Calculated properties

## InGaZnO4 in the amorphous state, reaction Zn-O + HF → Zn-F + H-O of one molecule with one Zn-O bond, for cleavage of one typical 1.99 Å bond between the Zn under attack (bound to 4 O) and the departing O (bound to 3 Zn and 1 In, at 107°, 108° and 126° to that bond)
r²SCAN+rVV10 results
remark: this method missed its lab check on reaction energies; a learned potential made the glass; other bonds change too; the search is unsure in glasses with a metal; the molecule falls apart with no barrier
reaction energy relative to the gas-phase molecule and the pristine glass (negative = exothermic): 0.05 eV

## one W atom on free-standing nanoporous graphene with a pore made by removing one carbon hexagon, its 6 rim atoms replaced by N
rev-vdW-DF2 on r²SCAN+rVV10 geometries results
remark: the same calculation in r2SCAN+rVV10 missed its lab check
E_ads at the most favorable site, referenced to the isolated atom, positive for binding: 6.03 eV
most favorable site energy, adatom on the perfect sheet as reference: -5.36 eV

## amorphous 5:1:3 indium-gallium-zinc oxide, O atom (bonded to 3 In and 1 Zn; 2.62 Å from the defect) at an O vacancy holding two H (charge +2; as one H on metal and a hydroxyl; the missing O was bonded to 3 In and 1 Ga; nearest metals Ga at 1.8 Å, In at 2.3 Å, In at 2.3 Å, In at 2.3 Å and In at 3.5 Å)
r2SCAN results
remark: such values missed their lab check; a learned potential made the glass
oxygen-17 quadrupolar coupling C_Q: -3.20 MHz
asymmetry parameter η of the electric field gradient tensor: 0.80

## free-standing (111) slab of nonpolar orthorhombic (Pbcn) ZrO2 with 5 cation layers, Miller indices referred to a 5.0 × 5.6 × 5.2 Å cell, 2 H2O adsorbed per 48 Å² surface cell on each side
r²SCAN+rVV10 results
remark: not checked against measurements; the Pbcn crystal isn't quite a minimum; it may have no barrier to the lower form; only metastable
average cation Bader charge in cation layer 1 from the surface (averaged over both surfaces): 2.67 e
average cation Bader charge in cation layer 2 from the surface (averaged over both surfaces): 2.69 e
average cation Bader charge in cation layer 3 from the surface (averaged over both surfaces): 2.69 e

## Cl at the symmetric tilt GB in hcp Ru with boundary plane (11-22) and tilt axis [1-100], solute in place of Ru, solute density per area 1.06 nm⁻²
PBEsol + Landauer transport results
remark: the same calculation in r2SCAN missed its lab check on pure metals' clean boundaries; may not be converged
impurity-induced excess boundary resistance (resistance × area): 0.096 fΩ m²
areal resistance: 0.489 fΩ m²
mean reflection coefficient for electrons: 45.0 %
G/A (Landauer): 0.9200 ×10¹⁵ S/m²

## ZrP2 [Pnma]
rev-vdW-DF2 results
nearest-neighbor P-P distance: 2.377 angstrom
nearest P–Zr separation: 2.708 angstrom

## aqueous [Fe(C6H4N3)(H2O)5]⁺, octahedral, quintet, ligand bound by 1 ring N; ligand, in any protonation state: benzotriazole
ωB97M-V/SMD//B3LYP-D4 with 12 explicit outer waters results
total IAO charge on the outer water molecules: 0.24 e

## solid Ga(C5H10NOS)(Et)2 (C5H10NOS has SMILES CCN(CC)C(=O)[S-]), molecular solid, space group: P21/c, formula units per primitive cell: 4, packing: hypothetical, from the In analog
rev-vdW-DF2 results
remark: this method missed its lab check on differences between like compounds; this functional's sublimation energies depend on the pseudopotentials
magnitude of the static lattice energy (vibrations neglected): 104.7 kJ mol⁻¹
molar enthalpy of sublimation at T = 298 K, taken as the electronic sublimation energy minus 2RT: 99.7 kJ mol⁻¹
static sublimation energy without molecular relaxation: 200.1 kJ mol⁻¹
conformational energy change from the in-crystal to the relaxed gas-phase geometry: -95.4 kJ mol⁻¹